Computed values

formula	space group	system	theory	remark	result
Ga4AlBN6	R3	+2% uniaxial strain along [0001], other dimensions held	MACE-MPA-0 (machine-learned potential)	-	energy relative to the unstrained cell 3.946 meV/atom; uniaxial stress, positive in tension 6.163 GPa
GaAl$_2$N$_3$	Immm	-0.75% biaxial strain in the (010) plane	MACE-MPA-0 (machine-learned potential)	-	energy relative to the unstrained cell 1.079 meV/atom; mean in-plane stress, positive in tension -2.648 GPa
α-quartz SiO2	P3221	+0.5% uniaxial strain along [0001]	GAM	-	energy relative to the unstrained cell 0.025 meV/atom; uniaxial stress, positive in tension 0.531 GPa
PNO	I212121	-1.6% uniaxial strain along [100]	PBEsol	-	energy relative to the unstrained cell 0.915 meV/atom; uniaxial stress, positive in tension -1.454 GPa
monoclinic Cu$_2$GeS$_3$	-	+1.5% biaxial strain in the (001) plane, other dimensions held	r2SCAN	-	energy relative to the unstrained cell 4.989 meV/atom; mean in-plane stress, positive in tension 2.814 GPa
CuAu-ordered CuInS2	P-4m2	-1.5% biaxial strain in the (110) plane	LDA	-	energy relative to the unstrained cell 2.240 meV/atom; mean in-plane stress, positive in tension -1.191 GPa
rock-salt CsF	Fm$\bar{3}$m	-0.8% uniaxial strain along [001]	rSCAN	-	energy relative to the unstrained cell 1.567 meV/atom; uniaxial stress, positive in tension -0.398 GPa
Zr$_3$S$_2$Se$_4$	R3	-2% uniaxial strain along [0001]	GFN1-xTB (tight binding)	doubtful: it relaxed to a cell whose proportions differ from the given one's by over 8%	energy relative to the unstrained cell 1.418 meV/atom; uniaxial stress, positive in tension -0.955 GPa
CdSiP$_2$ chalcopyrite	-	+1% biaxial strain in the (100) plane	PBEsol	-	energy relative to the unstrained cell 1.501 meV/atom; mean in-plane stress, positive in tension 1.141 GPa
chalcopyrite ZnSnSb$_2$	-	+1.2% biaxial strain in the (001) plane	LDA	-	energy relative to the unstrained cell 1.864 meV/atom; mean in-plane stress, positive in tension 0.852 GPa
K$_2$CdSnS$_4$	C2	-0.8% uniaxial strain along [010]	PBEsol	-	energy relative to the unstrained cell 0.044 meV/atom; uniaxial stress, positive in tension -0.063 GPa
CsRb2Ir3S6	Cm	-1% biaxial strain in the (001) plane	r2SCAN	-	energy relative to the unstrained cell 2.604 meV/atom; mean in-plane stress, positive in tension -1.942 GPa
K2AgSb	Cmcm	-2.25% uniaxial strain along [100], other dimensions held	r2SCAN	-	energy relative to the unstrained cell 2.248 meV/atom; uniaxial stress, positive in tension -0.960 GPa
In2Al2PAs3	R3m	+2.25% shear strain between [1-100] and [11-20]	r2SCAN+D3(BJ)-ATM	-	energy relative to the unstrained cell 1.600 meV/atom; shear stress 0.924 GPa
β-Y$_2$Si$_2$O$_7$	C2/m	-1% biaxial strain in the (001) plane	PBEsol	-	energy relative to the unstrained cell 1.681 meV/atom; mean in-plane stress, positive in tension -2.093 GPa
MgInBr$_2$Cl	P4/mmm	+2% uniaxial strain along [110]	r2SCAN	-	energy relative to the unstrained cell 1.343 meV/atom; uniaxial stress, positive in tension 0.768 GPa